First-principles data

compound  system  method  remark  result
an O vacancy with added Cl near the interface of amorphous Al2O3 on amorphous SiO2  0.6 Å into the amorphous Al2O3 from interface 1  HSE06  one site in one model; includes a wider rearrangement of the stack; its depth differs with its charge; not checked against measurements  E_bind of Cl (isolated-atom reference, positive = stable against loss of the atom), same charge 0 with and without the atom 1.42 eV; detachment energy of chlorine as a free atom when the Fermi level lies at the conduction band edge of amorphous Al2O3 3.62 eV
an In dangling bond (backed by two As and one O) with added Cl near the interface of Al2O3 on In-terminated InAs(001)  0.5 Å into the InAs from interface 2, the lower cation-terminated (001) face of InAs against Al2O3  HSE06  one site in one model; a nearby site is lower; a lower state of another sort isn't counted; the site was built around H, so may be tight; a lower structure may be missing; includes a wider rearrangement of the stack; not checked against measurements  binding energy of Cl in the p-type limit (E_F at the InAs VBM, free-atom reference, positive if bound) 1.61 eV; Cl binding energy E_b (free-atom reference, positive if bound, E_F at InAs midgap) 1.74 eV; E_b vs. free Cl atom (E_F = E_c of InAs, > 0 if bound) 1.86 eV
Cl-decorated V_O near the interface between the (100) face of orthorhombic Hf0.5Zr0.5O2 and amorphous Al2O3  0.7 Å into the a-Al2O3 from interface 1  HISS  one site in one model; not checked against measurements  E_bind of Cl (isolated-atom reference, positive = stable against loss of the atom), same charge +1 with and without the atom 3.03 eV; binding energy (positive if bound) relative to a free Cl atom (Fermi level at the CBM of orthorhombic Hf0.5Zr0.5O2) 2.11 eV
regular As–As bond with a single additional Cl atom, near the Al2O3/As-terminated In0.5Ga0.5As(001) interface  1.2 Å deep in In0.5Ga0.5As, interface 1, top As-terminated In0.5Ga0.5As(001)/Al2O3 interface  HSE06  one site in one model; includes a wider rearrangement of the stack; not checked against measurements  E_bind of Cl (isolated-atom reference, positive = stable against loss of the atom), same charge +2 with and without the atom 2.36 eV; E_bind of Cl (isolated-atom reference, positive = stable against loss of the atom), same charge +1 with and without the atom 2.43 eV